## a-InGaZnO4 model prepared by cooling at 270 K/ps, O atom (bonded to 1 In, 1 Ga and 1 Zn; 3.12 Å from the defect) at interstitial H (charge -1; as a hydroxyl; nearest metals Zn at 2.4 Å, Zn at 2.5 Å, Ga at 2.5 Å, Zn at 2.9 Å and Zn at 3.1 Å)
LAK on r2SCAN geometries results
remark: such values missed their lab check; a learned potential made the glass; metals trap two of the electrons, and in HSE06 such forms are almost never as stable as charge +1; the sign means little, as η is near 1
nuclear quadrupole coupling constant C_Q of ¹⁷O: -4.66 MHz